crystal	space group	system	functional	ionization potential [eV]
InTaO4	Cmmm	(100) surface, 6.8 Å film	r²SCAN	7.60
BiAs3Se6	P2_1/m, No. 11	(010) surface plane, thickness t = 7.7 Å	EV93	4.91